Formula, Space group, Case, Method, γ_surf [J/m²]
AlCoY2(110), "P4/mmm, No. 123", film thickness 4.8 Å, DFT-PBEsol, 1.22